First-principles data

According to ωB97X-D3(BJ), the gas-phase reaction between GeH4 and SiF2 yielding the insertion product GeH3SiHF2 has a charge on the germanium centre in the product by Hirshfeld partitioning of 0.19 e and a charge on the silicon centre in the product by Hirshfeld partitioning of 0.42 e.
According to detailed balance with unit sticking on optB88-vdW//rev-vdW-DF2, the SiF2I2 adsorbate on the Si/Ti-terminated Ti5Si3(0001) facet (remark: the same calculation in rev-vdW-DF2 missed its lab check on binding energies; the program warned about an electronic state; an adsorbate has partly split) has a log10 of the desorption rate constant in s⁻¹ at 200 °C of -10.9, a log10 of the desorption rate constant in s⁻¹ at 300 °C of -6.0 and a log10 of the desorption rate constant in s⁻¹ at 400 °C of -2.7.